First-principles data

Ta3Ru2 in P4/mmm | rSCAN | N(E) within ~0.2 eV of E_F: 0.941 states/eV per atom
Ru2Ni in Fm-3m, in the Fe2Ni lattice | revPBE | magnetic moment per atom: 0.00 μ_B/atom